Calculated properties

With DFT-HSE06, we obtain for Cu$_{2}$ZnSnTe$_{2}$S$_{2}$ (space group C2, #5) a computed least direct gap of 0.92 eV, a computed band gap with spin-orbit coupling of 0.81 eV, a density of 5.40 g/cm³ and an energy above competing phases of 45 meV/atom.

Calculations on cubic cadmium peroxide with PBE0 yield a computed least direct gap of 3.85 eV, a density of 6.39 g/cm³ and an energy above competing phases of 177 meV/atom.